First-principles data

At the RPBE//rev-vdW-DF2 level, CHNC(a) → CH(a) + CN(a) on the molybdenum (111) surface (remark: not checked against measurements) shows a reaction energy for separately adsorbed reactants and products of -0.73 eV.